Computed values

## Ti4AlGeC2 (P-6m2, #187), Si-on-Ge substitution, 1 in 4
DFT-PBEsol results
average DOS within approximately ±0.4 eV of the Fermi level: 0.393 states/eV per atom

## MoZn3 (P6_3/mmc, #194), (0001) face, 15.5 Å film
HSEsol results
work function: 4.60 eV

## Sr2Pt4Al3Si (C222, #21), neutral Si interstitial, 30-atom cell
N12 results
average DOS within approximately ±0.4 eV of the Fermi level: 0.450 states/eV per atom

## LaIr2GaGe (P4/nmm, #129)
hybrid DFT (HSE06) results
remark: doubtful: it includes the strain energy of another functional's geometry
heat of formation: -0.92 eV atom⁻¹

## Ga4GeSb2Te (I-42m)
DFT (r2SCAN) results
calculated direct band gap: 0.484 eV

## In3Se (R-3m, #166), S-on-Se substitution, 1 in 7
r2SCAN+SOC results
average DOS within approximately ±0.4 eV of the Fermi level: 0.368 states/eV per atom

## Zr3IrCoNiAl3 (P3, #143), neutral Ir on the Zr site, 27-atom cell
DFT (r2SCAN) results
mean outward relaxation of the nearest neighbours around the defect: -0.104 Å
maximum atomic displacement in the host lattice: 0.501 Å

## MgAgCu2 (I-4m2, #119), neutral Cu vacancy (site 2 of 2), 32-atom cell
DFT (r2SCAN) results
mean outward relaxation of the nearest neighbours around the defect: 0.000 Å
maximum atomic displacement in the host lattice: 0.108 Å

## Ti10AuSb5 (C2), neutral Sb vacancy (next to 2 Au and 8 Ti), 32-atom cell
HSE12s results
average DOS within approximately ±0.4 eV of the Fermi level: 0.662 states/eV per atom

## Cu2HgGeTe2S2 (Fmm2, #42)
TASK results
median of the optical transition energies: 3.179 eV

## Ba4N2FBr (R-3m, #166), S-on-N substitution, 1 in 8
DFT (r2SCAN) results
remark: doubtful
net magnetic moment of the simulation cell (spin only): 0.287 μ_B
highest spin moment of any atom: 0.009 μ_B

## Lu2Ge2O7 (C2/m, #12)
DFT-PBEsol results
calculated E_gap: 3.75 eV

## TaNbGe (Pnma, #62), (001) face, 4.2 Å film
rev-vdW-DF2 results
calculated E_gap: 0.00 eV

## Hf2ZrCo9 (C2/m, #12), neutral Co vacancy (site 3 of 3), 36-atom cell
DFT-PBEsol results
average DOS within approximately ±0.4 eV of the Fermi level: 1.336 states/eV per atom
spin polarization near the Fermi level: -38.13 %
highest spin moment of any atom: 1.415 μ_B

## Mg4ScSe5 (I4/mmm, #139), (100) face, 7.7 Å film
MGGAC results
average DOS within approximately ±0.2 eV of the Fermi level: 0.417 states/eV per atom

## TaCo3 (P6_3/mmc, #194), Cu-on-Co substitution, 1 in 18
DFT-PBEsol results
remark: doubtful: the average over energy may be far from the value at the Fermi level itself, and can even change the other way
average DOS within approximately ±0.4 eV of the Fermi level: 1.032 states/eV per atom

## ordered AlP0.75As0.25 (Amm2, #38), neutral P vacancy (site 1 of 4), 32-atom cell
DFT (r2SCAN) results
remark: doubtful
net magnetic moment of the simulation cell (spin only): 0.999 μ_B

## Ga3N2P (P3m1, #156), (11-20) face, 10.2 Å film
hybrid DFT (HSE06) results
valence band maximum below the vacuum level: 5.03 eV

## Au7Ag5 (C2/m, #12), In-on-Ag substitution (next to 5 Ag and 7 Au), 1 in 15
DFT (LDA) results
remark: doubtful
average DOS within approximately ±0.4 eV of the Fermi level: 0.245 states/eV per atom

## tiemannite (HgSe), Li-on-Hg substitution, 1 in 16
hybrid DFT (HSE06) results
calculated HOMO-LUMO gap: 0.000 eV

## La2Pt3AuAl4 (P-4m2, #115)
hybrid DFT (HSE06) results
average DOS within approximately ±0.4 eV of the Fermi level: 0.559 states/eV per atom

## ZrIrGa2 (Cmcm, #63), neutral Ga on the Ir site, 32-atom cell, from the pure elements
DFT (r2SCAN) results
remark: doubtful
formation energy: 1.02 eV

## Ta5Mo (Cmmm, #65)
DFT-PBEsol results
mean atomic volume: 17.2 Å^3/atom

## Cu12Ga3Ge (Fmm2, #42)
PET-OMAD-S (machine-learned potential) results
VRH shear modulus G: 46.51 GPa
polycrystalline Young's modulus (Hill): 124.8 GPa
frequency of the highest optical mode at Γ in the computed cell: 243.6 cm⁻¹
energy of mixing ΔE_mix (reference states: Cu3Ge and Cu3Ga, both in space group Pmmn): -2.456 meV per atom
VRH Poisson's ratio: 0.342
longitudinal wave velocity of the polycrystalline aggregate: 4.635 km/s